compound & space group & case & functional & static frequency of the lowest optical mode at Γ at 300 K by SCPH in a learned potential [cm⁻¹] \\
\hline
InPd8Ni6 & Fmmm & temperature: 300 & PET-OMat, anharmonic (SCPH), static frequency at 300 K, on a structure that the potential relaxed and DFT didn't & 88 \\